HSE06 run on complex of hydrogen with silicon-site phosphorus close to where Si3N4 meets (001)-oriented Si, at a depth of 1.2 Å in the Si from interface 1 (remark: one site in one model; not checked against measurements) finished: defect passivation energy with chemical potentials set by H2 molecules (Fermi energy at Si midgap, negative if exothermic) = 0.10 eV
HISS run on Si vacancy with added H near the interface of pseudomorphic Si0.5Ge0.5 on Si(001), at a depth of 3.4 Å in the Si from interface 1 (remark: one site in one model; the defect moves or rebonds away from this site; not checked against measurements) finished: energy of reaction for passivation, with the atomic chemical potential fixed by H2 molecules and EF at the centre of the Si0.5Ge0.5 band gap (negative if energy is released) = -0.98 eV